crystal; case; method; remark; electron affinity [eV]
Ge2PBr; sheet, +2.4% biaxial strain in its plane; DFT-PBEsol; -; 4.7
WMoS2Te2; two-dimensional structure, +3% biaxial strain in its plane; SCAN; -; 4.3
TiPt2S2Se4; two-dimensional structure, -1% uniaxial strain along a shortest lattice vector; DFT (LDA); doubtful; 5.2
BiSbSe3; two-dimensional structure; DFT-PBEsol; -; 5.0
SiP; sheet; LAK; -; 3.8
WSe2; two-dimensional structure, on the lattice of WS2; DFT-PBE; -; 3.4
PbBr2; two-dimensional structure; DFT-PBE; -; 4.3
Mo2S3Te; two-dimensional structure; DFT-PBEsol; -; 3.9
PtTe2; two-dimensional structure; DFT (r2SCAN); -; 4.1
Sb2Te3; two-dimensional structure, -1% biaxial strain in its plane; DFT (r2SCAN); -; 3.8
MnPS3; two-dimensional structure, on the lattice of MnPSe3; optB86b-vdW; -; 5.4
HfZrN2Br2; two-dimensional structure, +6% uniaxial strain in its plane, at right angles to a shortest lattice vector; hybrid DFT (HSE06); -; 4.2
SnGeSSe; two-dimensional structure, +2% uniaxial strain along a shortest lattice vector, other dimensions held; HSE06@PBE; -; 3.4
BiSbTe3; sheet, -1.5% biaxial strain in its plane; HSE06@PBE; -; 3.8
BP; sheet; hybrid DFT (HSE06); -; 4.0
GeSb2Se4; two-dimensional structure; rev-vdW-DF2; doubtful; 5.7